Formula; System; Theory; Remark; Mean energy of the second-lowest majority-spin Ce f level in the conduction band (above the valence band edge) [eV]; Bottom of the second-lowest majority-spin Ce f level in the conduction band (above the valence band edge) [eV]; Top of the second-lowest majority-spin Ce f level in the conduction band (above the valence band edge) [eV]; Filling of the second-lowest majority-spin Ce f level in the conduction band [%]; Share on Ce of the second-lowest majority-spin Ce f level in the conduction band [%]
α-Ga2O3 (R-3c) with Ce on 6.25% of the Ga sites (2.6×10²¹ cm⁻³); periodic array of neutral dopants, at the undoped r2SCAN lattice, no spin-orbit coupling; TASK on r²SCAN geometries; "not checked against measurements; dopant states pin the Fermi level, so the carrier count is an estimate; the valence band edge is ill-defined"; 6.16; 5.80; 6.37; 0.0; 94